Q: What does TPSS give for TaMoNiAl (F-43m, #216) (+1.5% uniaxial strain along [001])?
A: The N(E) within ~0.2 eV of EF is 0.480 states/eV per atom, the average vF is 2.233 10⁵ m/s, the energy relative to the unstrained structure is 1.807 meV per atom and the σ_uniaxial (tensile > 0) is 2.656 GPa.

Task: estimate the AM05 result for In2B2As3Sb (Fmm2, #42).
Answer: N(E) within ~0.2 eV of EF 0.053 states/eV per atom